Simulation summary

PBEsol + transition-state theory with r2SCAN vibrations gives palladium silicide (P-62m) (0.2 at% Si above stoichiometry) (remark: the same calculation in r2SCAN missed its lab check on diffusion in compounds; the vibrations may not be converged with the k-points; a lower path may exist; the crystal distorts easily, so it may depend on the cell; may be far off, as the crystal is nearly unstable) a log10 D of whole formula units (D in cm²/s, net transport, not tracer) at 100 °C, perpendicular to the c axis of -35.6, a log10 D of whole formula units (D in cm²/s, net transport, not tracer) at 300 °C, perpendicular to the c axis of -23.5 and a log10 D of whole formula units (D in cm²/s, net transport, not tracer) at 400 °C, perpendicular to the c axis of -20.1.